According to RPBE//rev-vdW-DF2, the reaction Ru(acac)2(CO)2* → Ru(acac)2(CO)* + CO* on Ru(0001) precovered with 5.0 H per nm² (1.59 nm² cell, acac: acetylacetonate) (remark: the search may have missed a lower arrangement of the layer) has a change in apparent activation energy relative to the clean surface, both measured from the gas phase of 0.22 eV. According to RPBE//rev-vdW-DF2, the reaction NH3* → NH2* + H* on Mo(110) precovered with 4.5 N(CH3)2 per nm² (1.12 nm² cell) (remark: the barrier may be too high, as the path starts above the reactants' lowest state; the layer rearranges into a higher form than its reference, and a lower one may exist) has a change in apparent activation energy relative to the clean surface, both measured from the gas phase of 0.85 eV. At the r2SCAN+rVV10//rev-vdW-DF2 level, the reaction Ir(MeCp)(cod)* → Ir(cod)* + (MeCp)* on Ir(111) precovered with 0.6 (MeCp) per nm² (1.61 nm² cell, cod: 1,5-cyclooctadiene) (remark: the same calculation in rev-vdW-DF2 missed its lab check on clean surfaces' barriers; the saddle is mainly another motion than the bond's breaking; it binds differently on the clean surface; the clean surface's value is doubtful) shows a change in apparent activation energy relative to the clean surface, both measured from the gas phase of 0.33 eV. At the RPBE//rev-vdW-DF2 level, the reaction HCOOH* → HCO* + OH* on Rh(111) precovered with 9.9 CO per nm² (1.01 nm² cell) (remark: the barrier may be too high, as the path starts above the reactants' lowest state; the clean surface's value is doubtful) shows a change in apparent activation energy relative to the clean surface, both measured from the gas phase of 1.49 eV.